At the r2SCAN+U level, monoclinic CsPu₂F₈ [C2/m, no. 12] shows an electric field gradient (EFG) Vzz at cesium nuclei of -1.12 ×10²¹ V/m², a ηQ(Cs) of 0.05, a Cs quadrupolar coupling constant CQ (absolute value) of 0.093 MHz and a highest Cs NQR frequency of 0.020 MHz.